First-principles data

r²SCAN+rVV10 gives orthorhombic PaNCl (Pmmn) a nearest neighbours (Pa–N) of 2.26 Å and a nearest neighbours (Pa–Cl) of 2.81 Å.
r²SCAN+U gives monoclinic Rb3WI2F6 (C2/m) a nearest neighbours (W–F) of 1.89 Å, a nearest neighbours (Rb–F) of 3.06 Å and a nearest neighbours (Rb–I) of 3.44 Å.